{"formula": "ScPd2Cu", "sg": "No. 123", "xc": "DFT-r2SCAN", "principal component of the electric field gradient at the scandium site [×10²¹ V/m²]": -0.03, "principal component of the electric field gradient at the palladium site [×10²¹ V/m²]": -9.67, "asymmetry parameter η of the Pd EFG tensor": 0.20, "absolute value of the nuclear quadrupole coupling constant of palladium [MHz]": 154, "Pd NQR frequency ν_NQR (highest line) [MHz]": 45.9, "principal component of the electric field gradient at the copper site [×10²¹ V/m²]": -2.71}
{"formula": "ScGaO3", "sg": "No. 15", "xc": "DFT-r2SCAN", "principal component of the electric field gradient at the gallium site [×10²¹ V/m²]": -4.14, "asymmetry parameter η of the Ga EFG tensor": 0.19, "absolute value of the nuclear quadrupole coupling constant of gallium [MHz]": 17.1, "Ga NQR frequency ν_NQR (highest line) [MHz]": 8.60}
{"formula": "Sc4FeIr", "sg": "C2/c", "xc": "DFT-r2SCAN", "principal component of the electric field gradient at the iron site [×10²¹ V/m²]": -3.74, "asymmetry parameter η of the Fe EFG tensor": 0.08}
{"formula": "Ta2MoZn", "sg": "No. 123", "xc": "DFT-r2SCAN", "principal component of the electric field gradient at the tantalum site [×10²¹ V/m²]": -3.86, "asymmetry parameter η of the Ta EFG tensor": 0.00, "absolute value of the nuclear quadrupole coupling constant of tantalum [MHz]": 296, "Ta NQR frequency ν_NQR (highest line) [MHz]": 63.4, "principal component of the electric field gradient at the molybdenum site [×10²¹ V/m²]": 3.93, "asymmetry parameter η of the Mo EFG tensor": 0.00}
{"formula": "Hf4Ti2C3P3", "sg": "C2/c", "xc": "DFT-r2SCAN", "principal component of the electric field gradient at the titanium site [×10²¹ V/m²]": 0.51, "asymmetry parameter η of the Ti EFG tensor": 0.62, "absolute value of the nuclear quadrupole coupling constant of titanium [MHz]": 3.03, "Ti NQR frequency ν_NQR (highest line) [MHz]": 0.623}
{"formula": "Ag6GeO4(SeO4)", "sg": "No. 141", "xc": "DFT-r2SCAN", "principal component of the electric field gradient at the germanium site [×10²¹ V/m²]": 0.04, "principal component of the electric field gradient at the selenium site [×10²¹ V/m²]": 0.87, "asymmetry parameter η of the Se EFG tensor": 0.00}
{"formula": "AgGa2Al", "sg": "No. 156", "xc": "DFT-r2SCAN", "principal component of the electric field gradient at the silver site [×10²¹ V/m²]": 0.88, "asymmetry parameter η of the Ag EFG tensor": 0.00, "principal component of the electric field gradient at the aluminum site [×10²¹ V/m²]": 0.00}
{"formula": "Y5Ag2Bi", "sg": "No. 140", "xc": "DFT-r2SCAN", "principal component of the electric field gradient at the silver site [×10²¹ V/m²]": 4.56, "asymmetry parameter η of the Ag EFG tensor": 0.58, "principal component of the electric field gradient at the bismuth site [×10²¹ V/m²]": -11.5, "asymmetry parameter η of the Bi EFG tensor": 0.00, "absolute value of the nuclear quadrupole coupling constant of bismuth [MHz]": 118, "Bi NQR frequency ν_NQR (highest line) [MHz]": 19.6}
{"formula": "BaMn3As3", "sg": "No. 176", "xc": "DFT-r2SCAN", "principal component of the electric field gradient at the barium site [×10²¹ V/m²]": 3.28, "asymmetry parameter η of the Ba EFG tensor": 0.00, "absolute value of the nuclear quadrupole coupling constant of barium [MHz]": 18.7, "Ba NQR frequency ν_NQR (highest line) [MHz]": 9.35, "principal component of the electric field gradient at the manganese site [×10²¹ V/m²]": 2.02, "asymmetry parameter η of the Mn EFG tensor": 0.27}
{"formula": "Y3CuAl4", "sg": "No. 59", "xc": "DFT-r2SCAN", "principal component of the electric field gradient at the copper site [×10²¹ V/m²]": -0.97, "asymmetry parameter η of the Cu EFG tensor": 0.46, "absolute value of the nuclear quadrupole coupling constant of copper [MHz]": 5.18, "Cu NQR frequency ν_NQR (highest line) [MHz]": 2.68}
{"formula": "NiTaO4", "sg": "No. 13", "xc": "r2SCAN+U", "principal component of the electric field gradient at the nickel site [×10²¹ V/m²]": -4.52, "asymmetry parameter η of the Ni EFG tensor": 0.01, "absolute value of the nuclear quadrupole coupling constant of nickel [MHz]": 17.7, "Ni NQR frequency ν_NQR (highest line) [MHz]": 8.85, "principal component of the electric field gradient at the tantalum site [×10²¹ V/m²]": 15.2, "asymmetry parameter η of the Ta EFG tensor": 0.52}
{"formula": "K3MoO3(PO4)", "sg": "No. 12", "xc": "DFT-r2SCAN", "principal component of the electric field gradient at the molybdenum site [×10²¹ V/m²]": 10.0, "asymmetry parameter η of the Mo EFG tensor": 0.88, "absolute value of the nuclear quadrupole coupling constant of molybdenum [MHz]": 5.34, "Mo NQR frequency ν_NQR (highest line) [MHz]": 1.44, "principal component of the electric field gradient at the phosphorus site [×10²¹ V/m²]": 2.86, "asymmetry parameter η of the P EFG tensor": 0.93}
{"formula": "LaY3Ag4", "sg": "No. 123", "xc": "DFT-r2SCAN", "principal component of the electric field gradient at the lanthanum site [×10²¹ V/m²]": -0.26, "asymmetry parameter η of the La EFG tensor": 0.00, "absolute value of the nuclear quadrupole coupling constant of lanthanum [MHz]": 1.32, "La NQR frequency ν_NQR (highest line) [MHz]": 0.282, "principal component of the electric field gradient at the silver site [×10²¹ V/m²]": 2.46, "asymmetry parameter η of the Ag EFG tensor": 0.81}
{"formula": "CsPt2Se3", "sg": "No. 166", "xc": "r2SCAN+rVV10", "principal component of the electric field gradient at the cesium site [×10²¹ V/m²]": -7.68, "asymmetry parameter η of the Cs EFG tensor": 0.00, "absolute value of the nuclear quadrupole coupling constant of cesium [MHz]": 0.637, "Cs NQR frequency ν_NQR (highest line) [MHz]": 0.137, "principal component of the electric field gradient at the selenium site [×10²¹ V/m²]": -11.2, "asymmetry parameter η of the Se EFG tensor": 0.45}
{"formula": "calcium-intercalated graphite (CaC6)", "xc": "DFT-r2SCAN", "principal component of the electric field gradient at the calcium site [×10²¹ V/m²]": -3.82, "asymmetry parameter η of the Ca EFG tensor": 0.00, "absolute value of the nuclear quadrupole coupling constant of calcium [MHz]": 3.77, "Ca NQR frequency ν_NQR (highest line) [MHz]": 0.808, "principal component of the electric field gradient at the carbon site [×10²¹ V/m²]": 0.37, "asymmetry parameter η of the C EFG tensor": 0.19}
{"formula": "Y3NbPt12", "sg": "P4/mmm", "xc": "DFT-r2SCAN", "principal component of the electric field gradient at the niobium site [×10²¹ V/m²]": -2.16, "asymmetry parameter η of the Nb EFG tensor": 0.00, "absolute value of the nuclear quadrupole coupling constant of niobium [MHz]": 16.8, "Nb NQR frequency ν_NQR (highest line) [MHz]": 2.79}